Calculated properties

According to r2SCAN+rVV10, Ge(100)-(2×1) passivated with one H per dimer atom (two per dimer) at an adsorbed HCl coverage of 4.7 per nm² (1.28 nm² cell) (remark: a rebuilt layer, which a real surface needn't reach; from a provisional projection) has a mean H-Ge ICOHP (added H bonded to 1 Ge) of -6.01 eV and a mean H-Ge bond order ICOBI (added H bonded to 1 Ge) of 0.95.